H at the Σ5 (210)[001] symmetric tilt boundary in body-centred cubic W, solute coverage 1.11 atoms/nm²
functional: r2SCAN
remark: this method missed its lab check
strongest-binding-site segregation energy, relative to the most stable site in bulk W (negative if bound): -1.03 eV